crystal  symmetry  case  theory  remark  result  measured
Rb3Y18Sn4Se17  P1  -  r²SCAN  -  volume 27 Å³ per atom  -
Bi4Ge3O12  I-43d  -  derived from HSE06, and from the study of self-trapping (r2SCAN, with the carrier's self-interaction removed), with any spin-orbit correction  -  calculated band gap, with any spin-orbit shift, less the depth of the self-trapped hole's level 3.58 eV  -
TaCoB  Pnma  (012) facet  r²SCAN  -  work function 4.3 eV  -
BiRhO3  R3c  -  r²SCAN  -  density 9.65 g/cm³; energy above competing phases 37 meV/atom; cohesive energy 4.31 eV/atom  -
KNO3  R-3m  -  r2SCAN+rVV10  -  density 2.24 g/cm³; cohesive energy 3.91 eV/atom  KNO3 (Pnma): density = 2.1 g/cm³ (298 K), cohesive energy = 1804.1 kJ/mol (298 K)
Lu3Al5O12 garnet  -  neutral vacancy on the O sublattice  HSE06  -  change of the net moment by a vacancy 0.00 μB  -
Sc2NbAlC2  P6_3/mmc  -  revTPSS  -  calculated band gap 0.0 eV  -
FeAsO4  Pnma  (010) facet  r2SCAN+U+rVV10  -  ionization potential 8.3 eV  -
BaLa24As23  I4/mmm  (213) facet  r2SCAN+rVV10  perhaps lowered by a distortion  surface energy 0.8 J/m²  -
MgAuGa2  P-3m1  -  r²SCAN  -  density 7.81 g/cm³; energy above competing phases 142 meV/atom; cohesive energy 2.90 eV/atom; states at Fermi level 0.39 per eV per atom  -
NbReB2  Amm2  -  r²SCAN  -  volume 11 Å³ per atom  -
FeSi2  P4/mmm  -  r²SCAN  -  bulk modulus 197 GPa  bulk modulus = 182 GPa (α)